| formula | symmetry | case | theory | result |
|---|---|---|---|---|
| stannite-type copper cadmium tin selenide | - | -2.4% equibiaxial strain in (001), other strain components zero | r2SCAN | ΔE vs. the undeformed cell 12.26 meV per atom; mean in-plane stress σ∥ (positive = tensile) -3.521 GPa |
| InAlPAs | P3m1 | -2.4% biaxial strain in the (0001) plane | PBE | ΔE vs. the undeformed cell 12.84 meV per atom; mean in-plane stress σ∥ (positive = tensile) -3.547 GPa |
| trigonal Cd₄S₂SeTe | P3m1, no. 156 | +2.4% shear deformation between [0001] and [1-100] | PBEsol | ΔE vs. the undeformed cell 0.599 meV per atom; shear stress 0.293 GPa |
| tetragonal Mn₂ReCSn | P4/mmm, no. 123 | -0.5% (001) biaxial strain | MACE-MPA-0 (machine-learned potential) | ΔE vs. the undeformed cell 0.501 meV per atom; mean in-plane stress σ∥ (positive = tensile) -1.266 GPa |